Task: estimate the DFT (r2SCAN) result for Ta2Nb3B6 (Cmmm).
Answer: density 9.92 g/cm³, energy above competing phases 1 meV/atom, cohesive energy 7.40 eV/atom and states at Fermi level 0.24 per eV per atom

Q: What does DFT (r2SCAN) give for TlLaP2S6 (P21/c)?
A: The density is 3.99 g/cm³, the energy above competing phases is -24 meV/atom and the cohesive energy is 4.06 eV/atom.

Task: estimate the r2SCAN+rVV10 result for Hg3Cd8ReTe12 (P1).
Answer: density 6.48 g/cm³ and cohesive energy 2.36 eV/atom

Experimentally, Ba2SiTe4 (P21/m) has a density of 5.2 g/cm³ (monoclinic, calculated from lattice parameters, X-ray).
Q: What does r2SCAN+rVV10 give for Ba2SiTe4 (P2_1/m)?
A: The density is 5.20 g/cm³, the energy above competing phases is 3 meV/atom and the cohesive energy is 4.04 eV/atom.

Q: What does DFT (r2SCAN) give for CsZr2Sb3O12 (R-3c)?
A: The density is 4.36 g/cm³, the energy above competing phases is 167 meV/atom and the cohesive energy is 5.14 eV/atom.

Experimentally, YbCoB5O10 (monoclinic, P21/m) has a density of 4.88 g/cm³ (calculated from X-ray cell, X-ray diffraction).
Q: What does r2SCAN+U give for YbCoB5O10 (P2_1/c)?
A: The density is 4.92 g/cm³ and the energy above competing phases is 2 meV/atom.

Task: estimate the r2SCAN+rVV10 result for Y4Ga2O (I4/mmm).
Answer: density 5.31 g/cm³, energy above competing phases 66 meV/atom, cohesive energy 5.10 eV/atom and states at Fermi level 0.27 per eV per atom

Task: estimate the r2SCAN+U+rVV10 result for V3MoO6 (R3).
Answer: density 5.44 g/cm³ and energy above competing phases 14 meV/atom

Task: estimate the r2SCAN+rVV10 result for Cu2HgSnTe2Se2 (C2).
Answer: density 6.63 g/cm³, energy above competing phases 23 meV/atom, cohesive energy 3.09 eV/atom and states at Fermi level 0.01 per eV per atom

Task: estimate the DFT (r2SCAN) result for Ti8ON4 (R-3m).
Answer: density 5.07 g/cm³, energy above competing phases 37 meV/atom, cohesive energy 6.29 eV/atom and states at Fermi level 0.52 per eV per atom

Q: What does rev-vdW-DF2 give for SbSiTe3 (R-3)?
A: The density is 5.49 g/cm³ and the energy above competing phases is -29 meV/atom.

Q: What does r2SCAN+rVV10 give for HgAu2SnSe3S (Cm)?
A: The density is 7.83 g/cm³, the energy above competing phases is 123 meV/atom and the cohesive energy is 3.02 eV/atom.

Task: estimate the r2SCAN+rVV10 result for HgBi2 (P-3m1).
Answer: density 10.64 g/cm³, energy above competing phases 59 meV/atom, cohesive energy 1.86 eV/atom and states at Fermi level 0.28 per eV per atom

In the lab, C (Immm) shows a density of 2.25 g/cm³ (3D-polymerized body-centred orthorhombic, phase C, polycrystal, quenched from 13 GPa, 670 K, direct density measurement). In the lab, C (diamond, Fd-3m) shows a cohesive energy of 711 kJ/mol (0 K).
Q: What does r2SCAN+rVV10 give for carbon (Immm)?
A: The density is 1.95 g/cm³, the energy above competing phases is 426 meV/atom and the cohesive energy is 7.28 eV/atom.

Task: estimate the DFT (r2SCAN) result for SnGe7 (P-43m).
Answer: density 5.35 g/cm³, energy above competing phases 35 meV/atom and cohesive energy 3.77 eV/atom

Experimentally, Co3S4 (Fd-3m) has a density of 4.8772 g/cm³ (linnaeite, spinel type, 298 K, X-ray diffraction).
Task: estimate the DFT (r2SCAN) result for Co3S4 (Fd-3m).
Answer: density 4.81 g/cm³ and cohesive energy 4.25 eV/atom

Task: estimate the DFT (r2SCAN) result for Hf3GaC (Cmcm).
Answer: density 12.09 g/cm³, energy above competing phases -32 meV/atom, cohesive energy 6.68 eV/atom and states at Fermi level 0.47 per eV per atom

In experiments on MoNiP (ordered Fe2P (C22) type, P-62m), the density is 8.26 g/cm³ (measured density).
Q: What does DFT (r2SCAN) give for MoNiP (Pnma)?
A: The density is 8.46 g/cm³, the energy above competing phases is 33 meV/atom, the cohesive energy is 5.10 eV/atom and the states at Fermi level is 0.71 per eV per atom.

Q: What does DFT (r2SCAN) give for GeSi29N40 (Pm)?
A: The density is 3.28 g/cm³, the energy above competing phases is 1 meV/atom and the cohesive energy is 5.97 eV/atom.

As measured, Bi4Ge3O12 (I-43d) has a density of 7.13 g/cm³ (undoped).
Q: What does r2SCAN+rVV10 give for eulytite-type bismuth germanate?
A: The density is 7.22 g/cm³, the energy above competing phases is -8 meV/atom and the cohesive energy is 4.63 eV/atom.

Q: What does DFT (r2SCAN) give for HfTa2N4 (Cmcm)?
A: The density is 12.77 g/cm³, the energy above competing phases is 56 meV/atom, the cohesive energy is 7.35 eV/atom and the states at Fermi level is 0.36 per eV per atom.

Q: What does DFT (r2SCAN) give for Sr3Fe2TeO9 (C2/m)?
A: The density is 5.80 g/cm³, the energy above competing phases is -27 meV/atom and the cohesive energy is 5.13 eV/atom.

Q: What does r2SCAN+rVV10 give for Bi3AsS6 (P21/m)?
A: The density is 5.78 g/cm³, the energy above competing phases is 71 meV/atom and the cohesive energy is 3.23 eV/atom.

Task: estimate the r2SCAN+rVV10 result for La3Ni2Cu3 (Cmcm).
Answer: density 7.23 g/cm³, energy above competing phases 13 meV/atom, cohesive energy 4.56 eV/atom and states at Fermi level 0.66 per eV per atom

Q: What does DFT (r2SCAN) give for Ni32B (P-43m) (NSP calculation)?
A: The density is 9.14 g/cm³, the cohesive energy is 4.53 eV/atom and the states at Fermi level is 2.893 per eV per atom.

Task: estimate the DFT (r2SCAN) result for Mn2Ru3Ga4 (P-3m1).
Answer: density 9.20 g/cm³, energy above competing phases 129 meV/atom, cohesive energy 4.31 eV/atom and states at Fermi level 0.28 per eV per atom

Task: estimate the DFT (r2SCAN) result for TlSc11Al12N24 (Pm).
Answer: density 3.82 g/cm³, energy above competing phases 226 meV/atom and cohesive energy 5.85 eV/atom

Q: What does r2SCAN+rVV10 give for LaHCl2 (P6_3/mmc)?
A: The density is 3.87 g/cm³, the energy above competing phases is -7 meV/atom and the cohesive energy is 4.46 eV/atom.

Task: estimate the DFT (r2SCAN) result for YGe3 (Pmma).
Answer: density 6.13 g/cm³, energy above competing phases 244 meV/atom, cohesive energy 4.21 eV/atom and states at Fermi level 0.32 per eV per atom

Q: What does DFT (r2SCAN) give for scheelite-type sodium pertechnetate?
A: The density is 3.76 g/cm³, the energy above competing phases is -142 meV/atom and the cohesive energy is 4.88 eV/atom.

Q: What does DFT (PBEsol) give for Fe6ZnInN2 (Fm-3m)?
A: The density is 8.43 g/cm³, the energy above competing phases is 12 meV/atom and the states at Fermi level is 0.80 per eV per atom.

In experiments on CuCl (F-43m), the density is 4.139 g/cm³ (sphalerite, 298 K, X-ray density) and the cohesive energy is 143 kcal/mol (four-coordinate structure).
Q: What does r2SCAN+rVV10 give for zinc-blende CuCl (F-43m)?
A: The density is 4.36 g/cm³ and the cohesive energy is 3.30 eV/atom.